(010) RbSbBrF3 surface in P-1, F termination above Rb, from the bulk band edges / r²SCAN / ionisation energy: 6.49 eV
YBiO4 in C2/c, (010) surface, ending in 2 O over Y, from the bulk band edges / HSE06 / ionisation energy: 8.65 eV
(111) double perovskite Ba2LuSbO6 surface, half a layer of Lu termination above BaO3, from the bulk band edges / r²SCAN / ionisation energy: 3.39 eV
(101) Cs3SmP2S8 surface in P2_1/c, Cs (out of CsS) termination above half a layer of S, S, S (out of CsS), S (out of CsS), 2 P (out of CsP2S), CsS (out of CsP2S), Cs (out of CsS), Sm, 2 S, Cs (out of CsS), 2 S, half a layer of S, S, S (out of CsS) and 2 S, from the bulk band edges / r2SCAN+rVV10 (remark: 4f levels left out) / ionisation energy: 4.65 eV